First-principles data

[ωB97M-V/SMD//B3LYP-D4 with 12 explicit outer waters] [In(C5H8NO2)(H2O)4]²⁺(aq), octahedral, singlet, ligand bound by 1 amine N and 1 carboxyl O; ligand, in any protonation state: L-prolinate: summed IAO partial charge of the outer waters = 0.56 e
[ωB97M-V/SMD//B3LYP-D4 with 12 explicit outer waters] aqueous [Fe(C6H6O7)(H2O)3], octahedral, quintet, ligand bound by 1 alcohol OH and 2 carboxyl O, protonated at carboxyl O and coordinated alcohol O; ligand, in any protonation state: citrate: summed IAO partial charge of the outer waters = 0.11 e
[ωB97M-V/SMD//B3LYP-D4 with 12 explicit outer waters] aqueous [Ca(C6H4O2)(OH)(H2O)4]⁻, capped octahedral, singlet, ligand bound by 2 phenolic O; ligand, in any protonation state: catecholate: summed IAO partial charge of the outer waters = -0.33 e
[ωB97M-V/SMD//B3LYP-D4 with 12 explicit outer waters] aqueous [Hf(C6H4O2)2(H2O)3], pentagonal bipyramidal, singlet, ligand bound by 4 phenolic O; ligand, in any protonation state: catecholate: summed IAO partial charge of the outer waters = 0.07 e